Relaxed structures from a DFT study of Al(C2H5)3F adsorbed on Al-terminated D023-ZrAl3(110)

They can include metastable forms and reference structures, such as a clean host or a free molecule. Learned potentials proposed many of the starting structures, and made any amorphous part.

A slab (Al67C6FH15Zr18), relaxed in rev-vdW-DF2 with the first 48 atoms held:
107
Lattice="12.1265 0 0 -0.2084 12.1247 0 0 0 27.5" pbc="T T F"
Al 6.063 0 6
Al 0.993 1.01 6
Al 8.05 2.021 6
Al 2.979 3.031 6
Al 10.036 4.042 6
Al 4.966 5.052 6
Al -0.104 6.062 6
Al 6.952 7.073 6
Al 1.882 8.083 6
Al 8.938 9.094 6
Al 3.869 10.104 6
Al 10.925 11.114 6
Al 3.529 0.505 7.417
Zr 10.662 1.439 7.417
Zr 5.437 2.602 7.417
Al 0.444 3.537 7.417
Al 7.502 4.546 7.417
Zr 2.508 5.481 7.417
Zr 9.41 6.644 7.417
Al 4.416 7.579 7.417
Al 11.474 8.588 7.417
Zr 6.481 9.523 7.417
Zr 1.256 10.685 7.417
Al 8.389 11.62 7.417
Al 6.063 0 8.834
Al 0.993 1.01 8.834
Al 8.05 2.021 8.834
Al 2.979 3.031 8.834
Al 10.036 4.042 8.834
Al 4.966 5.052 8.834
Al -0.104 6.062 8.834
Al 6.952 7.073 8.834
Al 1.882 8.083 8.834
Al 8.938 9.094 8.834
Al 3.869 10.104 8.834
Al 10.925 11.114 8.834
Zr 3.451 0.581 10.25
Al 10.584 1.516 10.25
Al 5.515 2.525 10.25
Zr 0.522 3.46 10.25
Zr 7.423 4.623 10.25
Al 2.43 5.558 10.25
Al 9.488 6.567 10.25
Zr 4.495 7.502 10.25
Zr 11.396 8.665 10.25
Al 6.403 9.599 10.25
Al 1.334 10.608 10.25
Zr 8.467 11.543 10.25
Al 6.064 0.002 11.584
Al 8.048 2.022 11.586
Al 10.033 4.041 11.585
Al -0.102 6.064 11.584
Al 1.883 8.081 11.586
Al 3.868 10.101 11.585
Al 0.996 1.013 11.7
Al 2.974 3.025 11.707
Al 4.981 5.068 11.712
Al 6.941 7.061 11.72
Al 8.949 9.104 11.719
Al 10.908 11.097 11.715
Zr 10.646 1.441 13.041
Zr 5.444 2.606 13.044
Zr 2.512 5.487 13.045
Zr 9.426 6.63 13.044
Zr 6.467 9.538 13.044
Zr 1.258 10.668 13.04
Al 7.454 4.606 13.407
Al 4.478 7.531 13.407
Al 11.414 8.637 13.415
Al 8.44 11.56 13.415
Al 3.41 0.624 13.458
Al 0.566 3.419 13.459
Al 6.044 0.012 14.232
Al 8.046 2.021 14.235
Al 10.057 4.033 14.233
Al -0.092 6.042 14.233
Al 1.883 8.079 14.235
Al 3.86 10.124 14.233
Al 5.006 5.092 14.508
Al 6.947 7.067 14.526
Al 8.942 9.097 14.525
Al 10.893 11.081 14.515
Al 0.912 0.926 14.587
Al 3.052 3.102 14.662
H 1.884 0.571 16.446
H 0.551 1.883 16.451
F 3.007 3.05 16.477
H 4.835 0.808 16.995
C 1.079 1.085 17.023
H 0.748 4.843 17.012
H 11.442 11.627 17.028
C 0.135 0.123 17.72
H 11.637 3.754 17.666
H 3.569 11.677 17.664
C 4.493 0.348 17.94
C 0.291 4.482 17.951
Al 2.313 2.336 18.071
H 11.55 0.667 18.359
H 11.895 5.343 18.403
H 0.485 11.546 18.358
H 5.159 11.969 18.385
C 3.856 1.393 18.873
C 1.345 3.858 18.883
H 4.619 2.135 19.171
H 2.073 4.632 19.187
H 3.549 0.906 19.817
H 0.862 3.537 19.824

A slab (Al67C6FH15Zr18), relaxed in rev-vdW-DF2 with the first 48 atoms held:
107
Lattice="12.1265 0 0 -0.2084 12.1247 0 0 0 27.5" pbc="T T F"
Al 6.063 0 6
Al 0.993 1.01 6
Al 8.05 2.021 6
Al 2.979 3.031 6
Al 10.036 4.042 6
Al 4.966 5.052 6
Al -0.104 6.062 6
Al 6.952 7.073 6
Al 1.882 8.083 6
Al 8.938 9.094 6
Al 3.869 10.104 6
Al 10.925 11.114 6
Al 3.529 0.505 7.417
Zr 10.662 1.439 7.417
Zr 5.437 2.602 7.417
Al 0.444 3.537 7.417
Al 7.502 4.546 7.417
Zr 2.508 5.481 7.417
Zr 9.41 6.644 7.417
Al 4.416 7.579 7.417
Al 11.474 8.588 7.417
Zr 6.481 9.523 7.417
Zr 1.256 10.685 7.417
Al 8.389 11.62 7.417
Al 6.063 0 8.834
Al 0.993 1.01 8.834
Al 8.05 2.021 8.834
Al 2.979 3.031 8.834
Al 10.036 4.042 8.834
Al 4.966 5.052 8.834
Al -0.104 6.062 8.834
Al 6.952 7.073 8.834
Al 1.882 8.083 8.834
Al 8.938 9.094 8.834
Al 3.869 10.104 8.834
Al 10.925 11.114 8.834
Zr 3.451 0.581 10.25
Al 10.584 1.516 10.25
Al 5.515 2.525 10.25
Zr 0.522 3.46 10.25
Zr 7.423 4.623 10.25
Al 2.43 5.558 10.25
Al 9.488 6.567 10.25
Zr 4.495 7.502 10.25
Zr 11.396 8.665 10.25
Al 6.403 9.599 10.25
Al 1.334 10.608 10.25
Zr 8.467 11.543 10.25
Al 6.063 0.005 11.585
Al 8.045 2.022 11.586
Al 10.036 4.043 11.586
Al -0.1 6.062 11.585
Al 1.883 8.079 11.586
Al 3.87 10.104 11.586
Al 0.992 1.009 11.697
Al 2.964 3.016 11.711
Al 4.977 5.064 11.7
Al 6.95 7.071 11.705
Al 8.955 9.11 11.721
Al 10.907 11.096 11.722
Zr 10.637 1.449 13.041
Zr 5.428 2.613 13.045
Zr 2.52 5.472 13.046
Zr 9.434 6.637 13.042
Zr 6.474 9.546 13.042
Zr 1.266 10.661 13.041
Al 3.439 0.595 13.445
Al 0.535 3.449 13.444
Al 7.436 4.621 13.426
Al 4.493 7.514 13.428
Al 11.419 8.643 13.424
Al 8.445 11.565 13.424
Al 6.048 0.023 14.235
Al 8.029 2.031 14.237
Al 10.043 4.043 14.235
Al -0.081 6.048 14.235
Al 1.893 8.063 14.237
Al 3.869 10.112 14.235
Al 0.95 0.967 14.478
Al 6.978 7.099 14.491
Al 8.954 9.109 14.538
Al 10.908 11.097 14.538
Al 5 5.085 14.576
Al 2.977 3.03 14.659
F 2.905 2.963 16.476
H 5.462 4.212 16.47
H 4.145 5.524 16.479
H 5.015 1.029 17.053
C 4.896 4.957 17.08
H 0.989 5.1 17.058
H 6.462 6.523 17.213
H 6.329 2.089 17.581
H 2.054 6.401 17.607
C 5.533 1.416 17.948
C 5.824 5.883 17.855
C 1.375 5.605 17.962
Al 3.631 3.686 18.064
H 6.037 0.558 18.425
H 0.517 6.109 18.44
H 6.503 5.305 18.501
H 5.248 6.559 18.505
C 4.557 2.143 18.89
C 2.092 4.614 18.895
H 3.803 1.427 19.263
H 1.368 3.861 19.259
H 5.099 2.48 19.793
H 2.43 5.144 19.805

A slab (Al67C6FH15Zr18), relaxed in rev-vdW-DF2 with the first 48 atoms held:
107
Lattice="12.1265 0 0 -0.2084 12.1247 0 0 0 27.5" pbc="T T F"
Al 6.063 0 6
Al 0.993 1.01 6
Al 8.05 2.021 6
Al 2.979 3.031 6
Al 10.036 4.042 6
Al 4.966 5.052 6
Al -0.104 6.062 6
Al 6.952 7.073 6
Al 1.882 8.083 6
Al 8.938 9.094 6
Al 3.869 10.104 6
Al 10.925 11.114 6
Al 3.529 0.505 7.417
Zr 10.662 1.439 7.417
Zr 5.437 2.602 7.417
Al 0.444 3.537 7.417
Al 7.502 4.546 7.417
Zr 2.508 5.481 7.417
Zr 9.41 6.644 7.417
Al 4.416 7.579 7.417
Al 11.474 8.588 7.417
Zr 6.481 9.523 7.417
Zr 1.256 10.685 7.417
Al 8.389 11.62 7.417
Al 6.063 0 8.834
Al 0.993 1.01 8.834
Al 8.05 2.021 8.834
Al 2.979 3.031 8.834
Al 10.036 4.042 8.834
Al 4.966 5.052 8.834
Al -0.104 6.062 8.834
Al 6.952 7.073 8.834
Al 1.882 8.083 8.834
Al 8.938 9.094 8.834
Al 3.869 10.104 8.834
Al 10.925 11.114 8.834
Zr 3.451 0.581 10.25
Al 10.584 1.516 10.25
Al 5.515 2.525 10.25
Zr 0.522 3.46 10.25
Zr 7.423 4.623 10.25
Al 2.43 5.558 10.25
Al 9.488 6.567 10.25
Zr 4.495 7.502 10.25
Zr 11.396 8.665 10.25
Al 6.403 9.599 10.25
Al 1.334 10.608 10.25
Zr 8.467 11.543 10.25
Al 6.061 -0.001 11.586
Al 8.051 2.022 11.588
Al 10.037 4.04 11.585
Al -0.105 6.059 11.586
Al 1.883 8.085 11.589
Al 3.868 10.104 11.586
Al 1.009 1.027 11.712
Al 2.968 3.02 11.72
Al 4.976 5.063 11.719
Al 6.934 7.056 11.716
Al 8.941 9.096 11.699
Al 10.919 11.109 11.704
Zr 10.666 1.446 13.044
Zr 5.452 2.589 13.044
Zr 2.495 5.497 13.045
Zr 9.412 6.625 13.035
Zr 6.465 9.524 13.045
Zr 1.265 10.689 13.042
Al 3.481 0.565 13.408
Al 0.504 3.491 13.407
Al 7.441 4.595 13.415
Al 4.466 7.52 13.416
Al 11.357 8.704 13.444
Al 8.51 11.503 13.465
Al 8.062 2.001 14.238
Al 10.036 4.038 14.234
Al 12.012 6.083 14.235
Al 1.861 8.097 14.241
Al 3.864 10.104 14.237
Al 5.875 12.118 14.236
Al 1.034 1.051 14.506
Al 2.974 3.026 14.527
Al 4.97 5.056 14.525
Al 6.92 7.04 14.516
Al 8.859 9.008 14.586
Al 10.996 11.183 14.645
H 9.876 8.519 16.358
H 8.631 9.903 16.535
F 10.951 11.133 16.451
C 9.155 9.048 17.024
H 7.497 7.574 17.053
H 1.498 10.625 17.364
H 0.238 8.416 17.516
H 9.176 0.682 17.585
C 8.205 8.098 17.732
Al 10.567 10.155 18.009
H 7.798 11.632 18.211
H 8.762 7.315 18.268
C 0.139 9.181 18.313
C 1.392 10.076 18.315
C 8.834 0.177 18.505
H 7.59 8.639 18.468
H 2.325 9.503 18.459
H 1.352 10.83 19.118
H 8.396 0.954 19.153
C 9.771 11.529 19.186
H 0.095 8.604 19.255
H 10.763 0.113 19.51
H 9.402 11.065 20.119

A slab (Al67C6FH15Zr18), relaxed in rev-vdW-DF2 with the first 48 atoms held:
107
Lattice="12.1265 0 0 -0.2084 12.1247 0 0 0 27.5" pbc="T T F"
Al 6.063 0 6
Al 0.993 1.01 6
Al 8.05 2.021 6
Al 2.979 3.031 6
Al 10.036 4.042 6
Al 4.966 5.052 6
Al -0.104 6.062 6
Al 6.952 7.073 6
Al 1.882 8.083 6
Al 8.938 9.094 6
Al 3.869 10.104 6
Al 10.925 11.114 6
Al 3.529 0.505 7.417
Zr 10.662 1.439 7.417
Zr 5.437 2.602 7.417
Al 0.444 3.537 7.417
Al 7.502 4.546 7.417
Zr 2.508 5.481 7.417
Zr 9.41 6.644 7.417
Al 4.416 7.579 7.417
Al 11.474 8.588 7.417
Zr 6.481 9.523 7.417
Zr 1.256 10.685 7.417
Al 8.389 11.62 7.417
Al 6.063 0 8.834
Al 0.993 1.01 8.834
Al 8.05 2.021 8.834
Al 2.979 3.031 8.834
Al 10.036 4.042 8.834
Al 4.966 5.052 8.834
Al -0.104 6.062 8.834
Al 6.952 7.073 8.834
Al 1.882 8.083 8.834
Al 8.938 9.094 8.834
Al 3.869 10.104 8.834
Al 10.925 11.114 8.834
Zr 3.451 0.581 10.25
Al 10.584 1.516 10.25
Al 5.515 2.525 10.25
Zr 0.522 3.46 10.25
Zr 7.423 4.623 10.25
Al 2.43 5.558 10.25
Al 9.488 6.567 10.25
Zr 4.495 7.502 10.25
Zr 11.396 8.665 10.25
Al 6.403 9.599 10.25
Al 1.334 10.608 10.25
Zr 8.467 11.543 10.25
Al 8.054 2.02 11.586
Al 10.036 4.037 11.585
Al 12.021 6.062 11.586
Al 1.881 8.087 11.586
Al 3.864 10.104 11.585
Al 5.855 12.123 11.586
Al 1.009 1.026 11.711
Al 2.981 3.033 11.697
Al 4.984 5.071 11.722
Al 6.936 7.056 11.721
Al 8.94 9.095 11.704
Al 10.914 11.103 11.7
Zr 10.671 1.429 13.044
Zr 5.462 2.592 13.041
Zr 2.498 5.506 13.041
Zr 9.416 6.62 13.042
Zr 6.457 9.529 13.042
Zr 1.244 10.695 13.047
Al 3.437 0.593 13.446
Al 0.533 3.447 13.444
Al 7.445 4.601 13.424
Al 4.472 7.523 13.424
Al 11.397 8.653 13.429
Al 8.454 11.546 13.425
Al 6.055 -0.001 14.235
Al 8.07 2.01 14.237
Al 10.051 4.019 14.235
Al 12.021 6.055 14.235
Al 1.871 8.103 14.238
Al 3.845 10.119 14.236
Al 3.022 3.075 14.478
Al 4.982 5.069 14.538
Al 6.936 7.057 14.538
Al 8.912 9.068 14.491
Al 10.889 11.082 14.576
Al 0.995 1.013 14.66
F 1.06 1.084 16.477
H 11.723 10.643 16.489
H 10.427 11.976 16.457
H 11.046 3.004 17.037
H 2.758 11.067 17.071
C 10.975 11.227 17.078
H 9.382 9.687 17.206
H 9.74 1.946 17.591
H 1.687 9.772 17.62
C 10.537 2.625 17.942
C 10.022 10.323 17.851
C 2.367 10.566 17.975
Al 0.325 0.367 18.064
H 10.035 3.488 18.413
H 10.579 9.644 18.515
H 3.221 10.061 18.458
H 9.344 10.919 18.481
C 11.524 1.913 18.883
C 1.65 11.562 18.903
H 0.151 2.637 19.243
H 2.583 0.189 19.266
H 10.991 1.582 19.794
H 1.308 11.036 19.813

A slab (Al67C6FH15Zr18), relaxed in rev-vdW-DF2 with the first 48 atoms held:
107
Lattice="12.1265 0 0 -0.2084 12.1247 0 0 0 27.5" pbc="T T F"
Al 6.063 0 6
Al 0.993 1.01 6
Al 8.05 2.021 6
Al 2.979 3.031 6
Al 10.036 4.042 6
Al 4.966 5.052 6
Al -0.104 6.062 6
Al 6.952 7.073 6
Al 1.882 8.083 6
Al 8.938 9.094 6
Al 3.869 10.104 6
Al 10.925 11.114 6
Al 3.529 0.505 7.417
Zr 10.662 1.439 7.417
Zr 5.437 2.602 7.417
Al 0.444 3.537 7.417
Al 7.502 4.546 7.417
Zr 2.508 5.481 7.417
Zr 9.41 6.644 7.417
Al 4.416 7.579 7.417
Al 11.474 8.588 7.417
Zr 6.481 9.523 7.417
Zr 1.256 10.685 7.417
Al 8.389 11.62 7.417
Al 6.063 0 8.834
Al 0.993 1.01 8.834
Al 8.05 2.021 8.834
Al 2.979 3.031 8.834
Al 10.036 4.042 8.834
Al 4.966 5.052 8.834
Al -0.104 6.062 8.834
Al 6.952 7.073 8.834
Al 1.882 8.083 8.834
Al 8.938 9.094 8.834
Al 3.869 10.104 8.834
Al 10.925 11.114 8.834
Zr 3.451 0.581 10.25
Al 10.584 1.516 10.25
Al 5.515 2.525 10.25
Zr 0.522 3.46 10.25
Zr 7.423 4.623 10.25
Al 2.43 5.558 10.25
Al 9.488 6.567 10.25
Zr 4.495 7.502 10.25
Zr 11.396 8.665 10.25
Al 6.403 9.599 10.25
Al 1.334 10.608 10.25
Zr 8.467 11.543 10.25
Al 6.06 -0.001 11.586
Al 8.051 2.022 11.586
Al 10.037 4.04 11.585
Al -0.105 6.06 11.585
Al 1.883 8.085 11.589
Al 3.867 10.104 11.586
Al 1.009 1.026 11.712
Al 2.968 3.02 11.72
Al 4.976 5.063 11.719
Al 6.935 7.055 11.715
Al 8.941 9.096 11.699
Al 10.919 11.108 11.704
Zr 10.666 1.447 13.043
Zr 5.453 2.589 13.044
Zr 2.495 5.496 13.044
Zr 9.412 6.626 13.038
Zr 6.465 9.524 13.042
Zr 1.264 10.689 13.044
Al 3.481 0.564 13.408
Al 0.505 3.49 13.407
Al 7.441 4.595 13.416
Al 4.466 7.519 13.415
Al 11.356 8.705 13.451
Al 8.509 11.503 13.458
Al 8.062 2 14.235
Al 10.036 4.037 14.235
Al 12.013 6.082 14.234
Al 1.862 8.096 14.24
Al 3.864 10.104 14.237
Al 5.876 12.117 14.236
Al 1.033 1.051 14.507
Al 2.975 3.026 14.527
Al 4.97 5.056 14.525
Al 6.92 7.04 14.516
Al 8.859 9.008 14.587
Al 10.993 11.185 14.648
H 9.855 8.598 16.43
H 8.548 9.934 16.478
F 10.935 11.142 16.454
H 7.489 7.569 17.036
C 9.075 9.12 17.031
H 8.977 0.764 17.134
H 1.34 10.648 17.596
C 8.123 8.165 17.728
H 7.546 11.773 17.769
C 8.539 0.366 18.067
H 0.033 8.534 18.139
Al 10.354 10.347 18.055
H 8.677 7.441 18.344
H 7.435 8.714 18.388
H 8.025 1.207 18.563
C 1.129 10.344 18.635
C -0.132 9.463 18.72
H 2.031 9.832 19.01
C 9.403 11.831 18.954
H 1.019 11.27 19.223
H 10.344 0.469 19.275
H 11.851 9.126 19.762
H 8.938 11.472 19.89
